DFT results

r2SCAN+rVV10 run on Mn4AuC2As (P-6m2, hexagonal), neutral carbon vacancy defect, 32-atom host supercell finished: density of states within about 0.4 eV of the Fermi energy = 0.428 states/eV per atom, spin polarization near EF = -24.50 %, net spin magnetic moment per cell = 42.21 μ_B, highest spin moment of any atom = 3.172 μ_B